At the DFT-LDA level, ordered Zn₀.₂₅Hg₀.₇₅S in P-43m, No. 215 (remark: doubtful: it includes the strain energy of another functional's geometry) shows a mixing enthalpy with respect to F-43m ZnS and F-43m HgS of 11.92 meV per atom.